Calculated properties

Calculations on Cu3In in I4/mmm with MACE-MPA-0 (machine-learned potential) yield a V/N of 14 Å³ per atom.
With HSE06, we obtain for a (10-10) film of Fe3Sn (about 9 Å thick) a magnetic moment of 2.1 μ_B/atom.